Compound, Symmetry, System, Method, Highest spin moment of any atom [μB], Highest atom-resolved orbital moment mL in absolute value [μB]
MnAu2Ag(100) slab, No. 119, thickness t = 4.0 Å, PBEsol+SOC, 4.156, 0.019